DFT results

| Compound | Symmetry | System | Method | Remark | Result |
|---|---|---|---|---|---|
| (11-20)-oriented hexagonal AuInBi surface | #186 | slab thickness = 4.5 Å | rMS-RPBEl | - | WF 3.98 eV |
| (100)-oriented tetragonal Ti3In surface | #139 | slab thickness = 6.0 Å | vdW-DF3-opt2 | doubtful: it includes the strain energy of another functional's geometry | γ_surf 1.93 J/m² |
| (110)-oriented cubic Ba2P surface | #227 | slab thickness = 11.6 Å | HISS | doubtful: it includes the strain energy of another functional's geometry | γ_surf 0.50 J/m² |
| (10-10)-oriented hexagonal YCu3Ga2 surface | #194 | slab thickness = 3.5 Å | r2SCAN | - | electronic density of states near the Fermi level (within about 0.2 eV) 0.504 states/eV per atom |